First-principles data

formula  space group  theory  result
RbMg$_{4}$Bi$_{2}$As  P4/mmm, tetragonal  HSE06  calculated band gap 1.0 eV
NaAgSnCl$_{4}$  Imma, orthorhombic  r2SCAN+rVV10  principal EFG component V$_{zz}$ at the Na site 0.30 ×10²¹ V/m²; sodium electric field gradient (EFG) asymmetry parameter 0.22; Na quadrupolar coupling constant C$_{Q}$ (absolute value) 0.756 MHz; highest zero-field quadrupole resonance frequency of the Na nuclei 0.381 MHz; principal EFG component V$_{zz}$ at the Ag site -5.11 ×10²¹ V/m²; silver electric field gradient (EFG) asymmetry parameter 0.38
Y$_{2}$VRu$_{3}$  Cmmm, orthorhombic  r2SCAN  average Bader volume of Y 13.8 Å^3; average Bader volume of V 10.7 Å^3; average Bader volume of Ru 22.1 Å^3
Hf$_{3}$Zr$_{3}$AlSb$_{2}$  P$\bar{6}$2m, hexagonal  r2SCAN  Hf 5d electron count per atom (filled states) 3.1; barycentre of the filled part of the Hf 5d band referenced to the Fermi energy -1.78 eV; Zr 4d electron count per atom (filled states) 3.2; barycentre of the filled part of the Zr 4d band referenced to the Fermi energy -1.71 eV; Al 3p electron count per atom (filled states) 2.4; barycentre of the filled part of the Al 3p band referenced to the Fermi energy -2.10 eV